Computed values

According to RPBE on rescaled r2SCAN geometries, a free-standing 0.78 nm diameter [100] nanowire of TiSi2 [Cmcm] (12 atoms per repeat, as Ti4Si8, 300 K, current along the wire) (remark: not checked against measurements) has a G_ball of 3.16 G₀, a ballistic conductance per unit cross-sectional area of 0.498 ×10¹⁵ S/m², a per-area ballistic conductance ratio (G/A)/(G/A)_bulk of 1.40, a conductivity relative to bulk at the same constant relaxation time of 0.990 and a ratio of majority-spin to total ballistic conductance of 39 %.
According to PBEsol + non-self-consistent spin-orbit coupling on rescaled r2SCAN geometries, a freestanding 1.32-nm-diameter nanowire oriented along the [001] direction of ZrSi2 [Cmcm] (30 atoms per repeat, as Zr10Si20, 300 K, current along the wire) (remark: not checked against measurements) has a ballistic conductance for a Fermi level shift of -0.2 eV of 4.81 G₀, a ballistic conductance for a Fermi level shift of -0.1 eV of 4.11 G₀, a ballistic conductance for a Fermi level shift of +0.1 eV of 5.47 G₀ and a ballistic conductance for a Fermi level shift of +0.2 eV of 6.94 G₀.